Simulation summary

DD-PBE0 on HSE06 geometries run on monoclinic zirconia, vacancy–Mg defect pair (v(O)–Mg(Zr)), charge -1, spin 1/2, on the O site with 3 Zr at a mean 2.09 Å, about C1 symmetry, nucleus: O with 4 Zr at 2.16 to 2.28 Å, 2.23 Å from the atom with the most spin finished: isotropic ¹⁷O hyperfine coupling a = -6.92 MHz, axial ¹⁷O hyperfine coupling b (A∥ = a + 2b) = -1.51 MHz, quadrupole coupling eQVzz/h of ¹⁷O = -0.59 MHz, net spin on the atom (in its Voronoi cell) = 0.011 electrons
r2SCAN on HSE06 geometries run on IGZO (P2/m, monoclinic), vacancy–vacancy defect pair (v(O)–v(O)), Ga and Zn ordered in rows, charge +1, spin 1/2, on the O site with 3 In and 1 Zn at a mean 2.12 Å and the O site with 3 In and 1 Zn at a mean 2.12 Å, about C2h symmetry, nucleus: O with 1 Ga at 1.94 Å and 3 In at 2.19 to 2.24 Å, 2.19 Å from the atom with the most spin, mean of 4 alike (remark: this charge is never the stable one; in a test radical the isotropic part was over 25% off the all-electron value) finished: isotropic ¹⁷O hyperfine coupling a = -21.4 MHz, axial ¹⁷O hyperfine coupling b (A∥ = a + 2b) = -2.57 MHz
HSE06 hybrid DFT run on HZO (Pc, monoclinic), S substituting for O (S(O)), polar orthorhombic phase, Hf and Zr in alternate (001) planes, charge -1, spin 1/2, on the O site with 1 Hf and 2 Zr at a mean 2.11 Å, about C1 symmetry, nucleus: O with 2 Zr at 2.13 to 2.14 Å and 2 Hf at 2.15 to 2.20 Å, 2.13 Å from the atom with the most spin finished: isotropic ¹⁷O hyperfine coupling a = 1.12 MHz, axial ¹⁷O hyperfine coupling b (A∥ = a + 2b) = -5.88 MHz, quadrupole coupling eQVzz/h of ¹⁷O = -1.08 MHz, field-gradient asymmetry η = 0.63, net spin on the atom (in its Voronoi cell) = 0.071 electrons, net p spin on the atom (in its PAW sphere) = 0.013 electrons
DD-PBE0 on HSE06 geometries run on monoclinic hafnium oxide, Ba substituting for Hf (Ba(Hf)), charge -1, spin 1/2, about C1 symmetry, nucleus: O with 3 Hf at 2.05 to 2.12 Å, 2.66 Å from the atom with the most spin (remark: this charge is never the stable one) finished: isotropic ¹⁷O hyperfine coupling a = -6.11 MHz, axial ¹⁷O hyperfine coupling b (A∥ = a + 2b) = -4.24 MHz, quadrupole coupling eQVzz/h of ¹⁷O = -0.70 MHz, net spin on the atom (in its Voronoi cell) = 0.024 electrons